Computed values

1. Cd$_2$ZnTe$_3$ (11$\bar{2}$0) surface in P3m1, film thickness 9.2 Å: rev-vdW-DF2 (remark: doubtful: it includes the strain energy of another functional's geometry) surface energy 0.31 J/m^2
2. FeB-type LaSi in Pnma, (010) surface, 10.0 Å film: WC (remark: doubtful: it includes the strain energy of another functional's geometry) surface energy 1.09 J/m^2
3. HfMoN$_2$ (11$\bar{2}$0) surface in P$\bar{6}$m2, film thickness 8.8 Å: DFT-PBE (remark: doubtful: it includes the strain energy of another functional's geometry) surface energy 2.14 J/m^2
4. In$_2$AlNSb$_2$ (100) surface in I$\bar{4}$m2, film thickness 4.1 Å: DFT-PBEsol surface energy 0.40 J/m^2
5. In$_2$GaTe$_3$ (100) surface in Immm, film thickness 4.3 Å: MACE-MPA-0 (machine-learned potential) surface energy 0.17 J/m^2
6. copper germanium selenide (Cu$_2$GeSe$_3$) in Cc, (010) face, film thickness 5.9 Å: DFT-PBEsol surface energy 0.37 J/m^2
7. Pb$_2$CGe (11$\bar{2}$0) surface in R3m, film thickness 6.2 Å: PET-MAD-S 1.6 (machine-learned potential) surface energy -0.17 J/m^2
8. RuCuAl$_4$ (100) surface in I422, film thickness 11.9 Å: DFT-PBEsol surface energy 1.83 J/m^2
9. ruthenium diboride (RuB$_2$) in Pmmn, (100) face, film thickness 7.1 Å: PET-MAD-S 1.6 (machine-learned potential) surface energy 2.91 J/m^2
10. B11 TiAg (100) surface, film thickness 7.2 Å: EAM (force field) surface energy 1.30 J/m^2
11. Ru$_3$Cu (11$\bar{2}$0) surface in P$\bar{6}$m2, film thickness 5.4 Å: DFT-PBE surface energy 2.83 J/m^2
12. C49 TiSi2 in Cmcm, (001) surface, 3.5 Å film: DFT-r2SCAN (remark: doubtful: it includes the strain energy of another functional's geometry) surface energy 1.78 J/m^2